DFT results

With HISS, we obtain for extra O atom at an interstitial site near the amorphous HfO2/amorphous In3GaZn2O8 interface (1.0 Å into the amorphous HfO2 from interface 1, bonded to 1 In + 2 O at charge +2, bonded to 1 Hf + 1 In + 1 Zn at charge -2) (remark: one site in one model; a metastable level in HSE06; the same calculation in HSE06 missed its lab check) an Et − Ev (-1/-2), a-In3GaZn2O8 of 1.66 eV.